* cubic aluminium (#225), S_i, S at its preferred site, with 4 Al in its coordination shell: r²SCAN ħω_min of the three S normal modes (frozen host) 42 meV, energy quantum of the second-highest of the three localised sulfur vibrations with the host held fixed 42 meV, vibrational quantum hν of S in a rigid host (stiffest of three modes) 42 meV
* hexagonal ruthenium metal (#194), interstitial sulfur diffusion, highest saddle point for diffusion in the (001) plane, S coordinated by 7 Ru: r²SCAN vibrational quantum of S for the lower of two modes orthogonal to the reaction coordinate (rigid host) 71 meV, higher vibrational energy ħω of S perpendicular to the migration path (host atoms fixed) 75 meV
* MoN (Pnma), S trapped at a vacancy of Mo, S next to 5 Mo and 4 N, host N displaced off the lattice sites: r²SCAN ħω_min of the three S normal modes (frozen host) 37 meV, energy quantum of the second-highest of the three localised sulfur vibrations with the host held fixed 51 meV, vibrational quantum hν of S in a rigid host (stiffest of three modes) 60 meV
* hexagonal vanadium disilicide (#180), interstitial sulfur diffusion, S onto a Si site with Si ejected, highest saddle for 3D transport, S with 2 V and 3 Si nearest neighbours: r²SCAN vibrational quantum of S for the lower of two modes orthogonal to the reaction coordinate (rigid host) 49 meV, higher vibrational energy ħω of S perpendicular to the migration path (host atoms fixed) 71 meV